When H2 adsorbed on a full inhibitor layer of HCOOH (bound by HCOOH + OH* → CHO2* + H2O; 1.4 per nm²) on methyl-terminated amorphous SiO2 with residual OH (2.8 Si-CH3 and 1.4 OH per nm²), a model of SiOCH (1.45 nm² cell) is calculated with transition-state theory on HSE06-D3(BJ)//r²SCAN+rVV10 (remark: r2SCAN+rVV10 missed its lab check on layers' densities and losses; one patch of a glass that a learned potential made; the slab may have a lower form), the Arrhenius activation energy of molecular desorption (250 °C) is 0.02 eV, the log10 of the rate constant of molecular desorption in s⁻¹ (150 °C) is 11.9, the log10 of the rate constant of molecular desorption in s⁻¹ (250 °C) is 12.0, the log10 of the rate constant of molecular desorption in s⁻¹ (350 °C) is 12.0 and the log10 of the rate constant of molecular desorption in s⁻¹ (450 °C) is 12.0.
We ran r²SCAN molecular dynamics on the recoil ejection of SiCl from the surface of silicon (100) (clean p(2×2) asymmetric-dimer starting surface, HCl uptake 0.8 nm⁻²) (kick along the outward normal to the group SiCl as a whole, which has 3 Si-Si bonds to the surface and whose Si lies 1.94 Å below the highest atom, 1.18 nm² cell at 0 K, one trajectory after a recoil of 9.184 eV) and found that its rise of the SiCl (at 9.86 fs) is 0.51 Å, its rise of the SiCl (at 20.52 fs) is 1.01 Å, its rise of the SiCl (at 34.27 fs) is 1.54 Å, its rise of the SiCl (at 49.62 fs) is 2.03 Å, its rise of the SiCl (at 69.42 fs) is 2.54 Å and its rise of the SiCl (at 93.62 fs) is 3.02 Å.
We ran LAK on r²SCAN geometries on an In atom (bonded to 6 O; 3.70 Å from the defect) at an O vacancy holding one H (charge +1; as H on metal; the missing O was bonded to 1 In and 2 Ga; nearest metals Ga at 2.1 Å, Ga at 2.5 Å, In at 3.1 Å, Ga at 3.2 Å and Ga at 3.6 Å) in amorphous In-Ga oxide (In:Ga = 2:1) (remark: such values missed their lab check, which had only other elements; a learned potential made the glass) and found that its quadrupole coupling C_Q of ¹¹⁵In is -124 MHz.
We ran LDA on r²SCAN geometries on slip by 1/2[1-11] on (110) in AlNi (space group Pm-3m) (under 2% tensile biaxial strain in the plane) (remark: not checked against measurements) and found that its unstable stacking fault energy (relaxed only along the normal) is 923 mJ/m² and its fault energy after the whole slip (relaxed only along the normal) is 856 mJ/m².
When an Al atom (bonded to O and 2 C, and to O of the surface) of intact adsorbed AlMe2(OiPr) on hydroxyl-terminated α-Al2O3(0001) at a bridging OH coverage of 15.3 nm⁻² (coverage 0.73 per nm²) is calculated with r²SCAN ΔSCF on r²SCAN+rVV10 geometries (remark: its lab check passed, but had no case like this), the core-level Al 2p3/2 binding-energy shift (relative to the substrate's own line) is -0.30 eV, the initial-state part of the Al 2p3/2 shift (relative to the substrate's own line) is -0.52 eV and the final-state (screening) part of the Al 2p3/2 shift (relative to the substrate's own line) is 0.22 eV.
We ran r²SCAN on Ti on Ga's site in InGaZnO4 (space group P2/m) (Ga and Zn ordered in rows, charge +1) and found that its Bader charge of O (one atom 1.8 Å from the defect's centre) is -1.22 e, its Bader charge of O (mean over 3 atoms 1.9 Å from the defect's centre) is -1.26 e, its Bader charge of O (one atom 2.2 Å from the defect's centre) is -1.31 e, its Bader charge of Ga (one atom 3.2 Å from the defect's centre) is 1.91 e, its Bader charge of Zn (mean over 6 atoms 3.3 Å from the defect's centre) is 1.33 e and its Bader charge of Ga (mean over 2 atoms 3.3 Å from the defect's centre) is 1.93 e.
When cleavage through a sheet of interstitial H in the (0001) plane of Ru (space group P63/mmc) (31.58 H per nm² or 2 per primitive cell of the plane, neutral cell, cut between atomic planes 2.13 Å apart, with H on the relaxed surface after cleaving) is calculated with r²SCAN, the Bader charge of H is -0.24 e, the shortest H-Ru distance is 1.875 Å and the height of H above the outermost host atom is 1.04 Å.
We ran HSE06 ΔSCF on r²SCAN+rVV10 geometries on an N atom (in ClH7HfN3Si; bonded to 2 H, Si and Hf) of the adsorbed product of the step Hf-N-H* + SiH2Cl2 → Hf-N-SiH2Cl* + HCl (earlier: HfCl4 binds at N-H and loses Cl as HCl, then NH3 replaces the grafted group's Cl with NH2, releasing HCl (three times)) on β-Si3N4 (0001) with surface densities of 6.0 nm⁻² for NH2 and 6.0 nm⁻² for NH (coverage 0.67 per nm²) (remark: not checked against measurements; the product may have lower forms) and found that its core-level N 1s binding-energy shift (relative to N bonded to 3 H in gaseous NH3) is -3.51 eV.
When a C atom (in C3H7Cl2Si; bonded to 3 H and C) of the adsorbed product of the step O-H* + Si(nPr)Cl3 → O-Si(nPr)Cl2* + HCl on surface-hydroxylated m-HfO2(-111) (2.3 OH_t and 2.3 OH_br per nm²) (coverage 0.76 per nm²) is calculated with HSE06 ΔSCF on r²SCAN+rVV10 geometries (remark: not checked against measurements; the product may have lower forms), the core-level C 1s binding-energy shift (relative to C bonded to 3 H and C in gaseous Si(nPr)Cl3) is -1.33 eV.
We ran detailed balance with unit sticking on RPBE//rev-vdW-DF2 on the MoO2Br/Mo(110) adsorption system (remark: the same calculation in rev-vdW-DF2 missed its lab check on binding energies; some starts fell apart, so it may be short-lived) and found that its log10 of the desorption rate constant in s⁻¹ (200 °C) is -21.6, its log10 of the desorption rate constant in s⁻¹ (300 °C) is -14.6 and its log10 of the desorption rate constant in s⁻¹ (400 °C) is -9.7.
When an O vacancy with added 2 F near the interface of amorphous HfO2 on amorphous InGaZn4O7 (6.7 Å into the amorphous InGaZn4O7 from interface 1) is calculated with r²SCAN (remark: one site in one model; a lower structure may be missing; a nearby site is lower; a lower state of another sort isn't counted; not checked against measurements), the passivation reaction energy (negative if exothermic) exchanging atoms with F2 molecules (Fermi level at mid-gap of amorphous InGaZn4O7) is -5.18 eV and the passivation reaction energy (negative if exothermic) from 2 HF, releasing H2 (Fermi level at mid-gap of amorphous InGaZn4O7) is 0.46 eV.
We ran ωB97M-V//ωB97X-D3(BJ) on the gas-phase dissociation InH2Et⁻ → InHEt + H⁻ (remark: not checked against measurements) and found that its dissociation energy at 0 K is 2.70 eV.
We ran HSE on an O vacancy with added N near the interface of SiO2 on Si0.5Ge0.5(001) strained to Si (0.3 Å into the Si0.5Ge0.5 from interface 1) (remark: one site in one model; shallow levels aren't counted) and found that its stable charge across the gap of Si0.5Ge0.5 is -1 e.
When 4-layer MoSe2 with AbA BaB AbA BaB stacking (sites lettered from the bottom, anions in capitals) is calculated with HSE06 on r²SCAN+rVV10 geometries (remark: not checked against measurements), the mean electrostatic potential at layer 2's atoms minus layer 1's (from the bottom) is 7.6 mV, the mean electrostatic potential at layer 3's atoms minus layer 2's (from the bottom) is 0.0 mV and the mean electrostatic potential at layer 4's atoms minus layer 3's (from the bottom) is -7.6 mV.
We ran ωB97M-V/SMD//B3LYP-D4 with 12 explicit outer waters on the aqueous equilibrium [Sb(C4H4O6)(OH)(H2O)2] ⇌ [Sb(C4H3O6)(OH)(H2O)]⁻ + H2O + H⁺ (ligand, in any protonation state: L-tartrate) (remark: this method missed its lab check; the method's mean absolute error on like measurements is 1.6 log units) and found that its pKa at 25 °C is 3.2 and its standard Gibbs energy of reaction at 25 °C is 18.1 kJ/mol.
When Ir on Zr's site in ZrO2 (space group Pca21) (with the pure elements as reservoirs) is calculated with rev-vdW-DF2 with HSE06 band edges (remark: not checked against measurements), the formation energy with Fermi level in mid gap is 9.74 eV and the most stable charge with Fermi level in mid gap is -1 e.